compound, symmetry, method, result
CaCd2AsSb, P3m1, r2SCAN meta-GGA, shear modulus (Hill average) 26.41 GPa; Young's modulus (Hill average) 67.18 GPa; elastic constant C11 93.66 GPa; elastic constant C12 34.90 GPa; elastic constant C13 26.94 GPa
In2B2Al3Sb7, "R3m, no. 160", PET-OMat-S (machine-learned potential), shear modulus (Hill average) 22.76 GPa; Young's modulus (Hill average) 59.27 GPa; elastic constant C11 79.55 GPa; elastic constant C12 32.22 GPa; elastic constant C13 30.30 GPa; elastic constant C33 108.3 GPa
Y6As2P3Te, "C2/m, no. 12", MACE-MPA-0 (machine-learned potential), shear modulus (Hill average) 54.53 GPa; Young's modulus (Hill average) 133.5 GPa; Poisson's ratio (Hill average) 0.224; longitudinal speed of sound in a polycrystal 5.478 km/s; transverse speed of sound in a polycrystal 3.268 km/s; elastic Debye temperature 370.8 K
BiCaBaF, "P4/nmm, no. 129", PET-MAD-S 1.6 (machine-learned potential), shear modulus (Hill average) 18.56 GPa; Young's modulus (Hill average) 46.86 GPa; elastic constant C11 60.10 GPa; elastic constant C12 16.30 GPa; elastic constant C13 23.98 GPa; elastic constant C33 47.19 GPa
Al3Ga3P4Sb2, "P3m1, no. 156", PET-OMAD-S (machine-learned potential), shear modulus (Hill average) 33.06 GPa; Young's modulus (Hill average) 85.09 GPa; elastic constant C11 111.0 GPa; elastic constant C12 45.85 GPa; elastic constant C13 37.41 GPa; elastic constant C33 136.6 GPa
LiSe, "P63/mmc, no. 194", DFT (PBEsol), shear modulus (Hill average) 7.87 GPa; Young's modulus (Hill average) 21.96 GPa; elastic constant C11 44.64 GPa; elastic constant C12 42.17 GPa; elastic constant C13 9.88 GPa; elastic constant C33 101.9 GPa
In3BAs2Sb2, "Pmm2, no. 25", PET-MAD-S 1.6 (machine-learned potential), shear modulus (Hill average) 25.07 GPa; Young's modulus (Hill average) 65.56 GPa; Poisson's ratio (Hill average) 0.307; Vickers hardness (empirical estimate) 3.786 GPa; longitudinal speed of sound in a polycrystal 3.963 km/s; transverse speed of sound in a polycrystal 2.090 km/s
Al4CuPtLa2, "Amm2, no. 38", SevenNet-l3i5 (machine-learned potential), shear modulus (Hill average) 22.31 GPa; Young's modulus (Hill average) 60.90 GPa; Poisson's ratio (Hill average) 0.365; longitudinal speed of sound in a polycrystal 4.056 km/s; transverse speed of sound in a polycrystal 1.872 km/s; elastic Debye temperature 227.6 K